First-principles data

Compound; Symmetry; Case; Method; Remark; Result
Hf3ScN4; Pm-3m; -; PET-MAD-S 1.6 (machine-learned potential); -; mean atomic volume 11.5 Å³ per atom
NiCuAl; P3m1; (11-20)-oriented surface, 4.0 Å film; DFT (PBE); doubtful: it includes the strain energy of another functional's geometry; surface energy σ 1.57 J m-2
hexagonal molybdenum phosphide; -; (11-20)-oriented surface, 11.3 Å film; DFT (PBE); -; "average distance from each atom to its closest neighbor 2.430 Å; separation of the film's two opposite outermost atomic planes 10.02 Å; shortest interatomic contact 2.378 Å"
CrCo3S4Br4; -; 2D form; DFT (PBEsol); doubtful; electron work function 5.77 eV